Simulation summary

Calculations on LuAg (Pm-3m) with PBE yield a density of states within about 0.2 eV of the Fermi level of 0.534 states/eV per atom, a mean Fermi velocity of 6.240 10⁵ m/s, a Drude plasma energy (mean over directions) of 5.338 eV and a resistivity times mean free path, ρλ (mean over directions) of 12.04 10⁻¹⁶ Ω m².